Calculated properties

- Ti4WC5 in C2/m: isotropic Eliashberg theory in r²SCAN r2SCAN superconducting transition temperature from isotropic Eliashberg theory 2.1 K